Calculated properties

DFT (r2SCAN) predicts that Pb4SSe2Te in Cmmm, No. 65 (remark: without LO-TO splitting) has a top zone-centre optical mode of 166 cm^-1.